DFT results

With DD-PBE0 on HSE06 geometries, we obtain for a Sc$_\text{Si}$-C$_\text{Si}$ pair in 4H-SiC (4H polytype, charge 0, spin 1/2, on the hexagonal site of Si and the quasi-cubic site of Si, about Cs symmetry, nucleus: Sc with 4 C at 2.10 to 2.23 Å, part of the defect, 3.0 Å from the atom with the most spin) (remark: transition-metal guests' couplings missed their lab check) an isotropic component of the ⁴⁵Sc hyperfine interaction of 1.84 MHz and a b(⁴⁵Sc) (where A$_{∥}$ = a + 2b) of 1.56 MHz. Calculations on Sc on Zr's site next to Ti on Zr's site in monoclinic ZrO2 in P21/c (charge 0, spin 1/2, about C1 symmetry, nucleus: Sc with 7 O at 2.12 to 2.34 Å, part of the defect, 2.19 Å from the atom with the most spin) with r2SCAN on HSE06 geometries (remark: transition-metal guests' couplings missed their lab check; a lower, rearranged state exists) yield an isotropic component of the ⁴⁵Sc hyperfine interaction of -14.1 MHz and a b(⁴⁵Sc) (where A$_{∥}$ = a + 2b) of 0.44 MHz.